{"compound": "monoclinic Ti2BN", "space_group": "P21/m", "system": "(10-2) facet", "method": "r2SCAN", "surface energy per unit area [J m-2]": 2.4}
{"compound": "Li31MnO8SCl15", "space_group": "P4mm", "method": "r2SCAN", "G [GPa]": 27, "modulus of elasticity [GPa]": 68}
{"compound": "tetragonal Pd13MgCa2Si2", "space_group": "P4/mmm", "system": "species: O2", "method": "r2SCAN", "negative of the reaction energy for O2 uptake [eV per molecule]": 8.63, "relative mass taken up as O2 in the first step [%]": 0.9}
{"compound": "rhombohedral GaSeI", "space_group": "R3m", "method": "r2SCAN+D4", "calculated density [g cm⁻³]": 5.06, "energy relative to the most stable decomposition products [meV atom⁻¹]": 52, "experiment": "GaSeI (phase not stated): density = 4.23 g/cm³"}